WMo2ReSe8 (Pm) by optB86b-vdW -> mean density of states in a window of roughly ±0.4 eV centred on E$_F$ 0.490 states/eV per atom
NbCoC2 (P4/mmm) by MS-B86bl -> mean density of states in a window of roughly ±0.4 eV centred on E$_F$ 0.403 states/eV per atom, mixing enthalpy with respect to Fm-3m NbC and Fm-3m CoC 146.2 meV atom⁻¹